Task: estimate the r2SCAN+rVV10 result for Sn6SiS6O2 [#44] (remark: doubtful).
Answer: reciprocal of the direction-averaged inverse hole effective mass 0.745 m₀

Q: What does r²SCAN give for B5N2PAs2 [#8]?
A: The lowest optical phonon frequency at Γ (imaginary shown as negative) is 131.8 cm^-1.

Task: estimate the PBEsol result for MgMoN2 [#194] (applied [0001]–[11-20] shear of +2.25%).
Answer: energy relative to the unstrained structure 2.715 meV atom⁻¹ and stress in shear 4.035 GPa

Task: estimate the PBEsol result for CaCu2In [#123].
Answer: compression modulus 65 GPa

Q: What does PET-OMat-S+D3(BJ) (machine-learned potential) give for layered LiNbO2 ((10-10) in-plane biaxial strain of +2%, no out-of-plane cell relaxation) (remark: without LO-TO splitting)?
A: The highest-frequency Γ mode without LO–TO splitting is 673 cm^-1.

Q: What does HSE06 give for PtAu3 [#25]?
A: The average volume per atom is 16.9 Å³/atom.

Q: What does LDA give for PbCd2SeTe2 [#8]?
A: The average electron effective mass is 0.32 m₀.

Task: estimate the HISS result for InGa3As4 [#25].
Answer: average volume per atom 23.7 Å³/atom

Task: estimate the r²SCAN result for CaAlF6 [#225] (uniaxially strained by -0.75% along [111]).
Answer: lowest optical phonon frequency at Γ (imaginary shown as negative) 35.06 cm^-1

Task: estimate the MS1 result for HfFe4Pd [#216].
Answer: DOS near EF (about ±0.2 eV) 0.732 states/eV per atom, spin polarization P close to the Fermi level -31.62 % and largest local spin magnetic moment μ_spin 2.236 Bohr magnetons

Q: What does r²SCAN give for ZnIn4P4S [#160]?
A: The average electron effective mass is 0.10 m₀.

Q: What does PBEsol give for CsKH2S2 [#6] (remark: without LO-TO splitting)?
A: The highest-frequency Γ mode without LO–TO splitting is 2569 cm^-1.

Q: What does AM05 give for CaZn5Te6 [#162]?
A: The ΔHf is -0.31 eV/atom.

Q: What does PBEsol give for K2Ca2BiAs [#99]?
A: The calculated band gap is 1.03 eV.

Task: estimate the GW (G0W0@r2SCAN) result for KNa4CuO2Se [#123].
Answer: calculated minimum vertical band gap 3.222 eV

Task: estimate the HSEsol result for Y2Ni2Cu [#71].
Answer: DOS near EF (about ±0.2 eV) 0.423 states/eV per atom

Task: estimate the PBEsol result for Sr2CdPAs [P21/m].
Answer: reciprocal of the direction-averaged inverse hole effective mass 0.187 m₀, arithmetic mean of the Voigt and Reuss shear moduli 18.85 GPa, Hill-averaged Young's modulus 49.69 GPa, ν_VRH 0.318, longitudinal acoustic velocity (polycrystalline average) 3.861 km s⁻¹ and S-wave velocity of the polycrystalline material 1.995 km s⁻¹

Q: What does MACE-MPA-0 (machine-learned potential) give for MgZn2In2O6 [#160] ((11-20)-plane biaxial strain: -1%)?
A: The energy relative to the unstrained structure is 1.351 meV atom⁻¹ and the average in-plane stress (σxx + σyy)/2 (tensile > 0) is -1.621 GPa.

Task: estimate the PET-OMat-S (machine-learned potential) result for KSrSCl [#160].
Answer: average volume per atom 30.8 Å³/atom

Task: estimate the r²SCAN result for Ba5SrS2Se4 [#12] (remark: doubtful).
Answer: average electron effective mass 0.43 m₀

Q: What does r²SCAN give for Zn2Cd3Te5 [I-4m2]?
A: The mass per unit volume is 5.655 g/cc, the mean nearest-neighbour distance is 2.735 Å, the cell parameter a is 4.500 Å, the lattice constant c is 32.08 Å and the mean distance between the zinc site and the 4 closest atoms is 2.677 Å.

Q: What does PBEsol give for RuPt [P4/mmm]?
A: The S-wave velocity of the polycrystalline material is 3.147 km s⁻¹ and the θD from the mean sound velocity is 431.5 K.

Task: estimate the PBEsol result for In4Sb3P [#215].
Answer: mean phonon thermal conductivity κph at a temperature of 300 K 9.203 W/m-K and mean κ_lat of the monoisotopic crystal at T = 300 K 9.233 W/m-K

Task: estimate the PBEsol result for BaCa2Zn2 [#65].
Answer: compression modulus 23 GPa